Computed values

clean (0001)-oriented α-Al$_2$O$_3$ surface, F atom (bonded to Ta; one of 2 alike) of intact adsorbed TaF5, surface concentration Γ = 0.73 nm⁻² | r2SCAN+rVV10 | bond length F-Ta: 1.88 Å | height above the adsorbate-free surface's top heavy atom: 2.0 Å